Relaxed structures from a DFT study of the reaction Si2H6* → 2 SiH3* on Mo(110) precovered with 7.1 F per nm²

They can include metastable forms and reference structures, such as a clean host or a free molecule. Learned potentials proposed many of the starting structures, and made any amorphous part.

A slab (F8Mo64), relaxed in rev-vdW-DF2 with the first 32 atoms held:
72
Lattice="10.9074 0 0 -3.6358 10.2836 0 0 0 22.5" pbc="T T F"
Mo 0 0 6
Mo 2.727 0 6
Mo 5.454 0 6
Mo 8.181 0 6
Mo -0.909 2.571 6
Mo 1.818 2.571 6
Mo 4.545 2.571 6
Mo 7.272 2.571 6
Mo -1.818 5.142 6
Mo 0.909 5.142 6
Mo 3.636 5.142 6
Mo 6.363 5.142 6
Mo -2.727 7.713 6
Mo 0 7.713 6
Mo 2.727 7.713 6
Mo 5.454 7.713 6
Mo 0.909 1.285 8.226
Mo 3.636 1.285 8.226
Mo 6.363 1.285 8.226
Mo 9.089 1.285 8.226
Mo 0 3.856 8.226
Mo 2.727 3.856 8.226
Mo 5.454 3.856 8.226
Mo 8.181 3.856 8.226
Mo -0.909 6.427 8.226
Mo 1.818 6.427 8.226
Mo 4.545 6.427 8.226
Mo 7.272 6.427 8.226
Mo -1.818 8.998 8.226
Mo 0.909 8.998 8.226
Mo 3.636 8.998 8.226
Mo 6.363 8.998 8.226
Mo 5.437 0.013 10.435
Mo 3.644 5.132 10.443
Mo 9.075 5.156 10.439
Mo -0.01 7.704 10.432
Mo 2.726 7.707 10.415
Mo 0.004 0.001 10.489
Mo 8.19 0.017 10.464
Mo -0.901 2.559 10.475
Mo 1.838 2.551 10.512
Mo 4.548 2.577 10.529
Mo 7.252 2.6 10.514
Mo 0.923 5.106 10.464
Mo 6.39 5.155 10.471
Mo 5.471 7.711 10.457
Mo 8.169 7.721 10.469
Mo -0.92 10.272 10.453
Mo 4.488 6.474 12.521
Mo 9.081 1.271 12.589
Mo -0.099 3.916 12.607
Mo -0.886 6.432 12.575
Mo 1.831 6.414 12.572
Mo 0.968 8.902 12.552
Mo -1.727 8.986 12.56
Mo 3.58 9.03 12.551
Mo 3.683 1.155 12.669
Mo 6.359 1.152 12.729
Mo 0.939 1.275 12.668
Mo 2.763 3.91 12.722
Mo 8.271 3.853 12.678
Mo 5.321 4.01 12.666
Mo 7.356 6.474 12.709
Mo 6.279 8.931 12.693
F 10.271 0.391 14.115
F 7.809 2.137 14.101
F 1.166 3.102 14.111
F 6.98 4.714 14.114
F 2.142 0.371 14.153
F 5.014 1.323 14.316
F 6.733 7.652 14.34
F 4.063 3.86 14.378
